Simulation summary

With HISS, we obtain for Ge on Si's site near the interface of SiO2 on Si0.75Ge0.25(001) strained to Si (2.2 Å into the amorphous SiO2 from interface 1, at a site bonded to 4 O) (remark: one site in one model; shallow levels aren't counted) a charge state stable throughout the band gap of Si0.75Ge0.25 of 0.00 e.